Calculated properties

PBE+D3 predicts that V_Se× in BiSeCl (bismuth selenochloride) (Pnma) (relative to the pure elements, supercell of 24 atoms) (remark: doubtful: it includes the strain energy of another functional's geometry) has a defect formation energy of 1.56 eV.

vdW-DF-C09 predicts that a sheet of MoWS4 (C2/m) (3 layers) has an electron affinity of 4.26 eV.

SevenNet-l3i5 (machine-learned potential) gives Sb6Te5Se (P3m1) (remark: doubtful: it includes the strain energy of another functional's geometry) an energy of formation of -0.12 eV/atom.

GGA-PBEsol gives the (010) PtNiGeSi surface (Pmn21) (10.8 Å slab) a mean distance to the nearest neighbour of 2.370 Å, a distance between the film's outermost nuclei of 9.968 Å and a shortest distance between two atoms of 2.338 Å.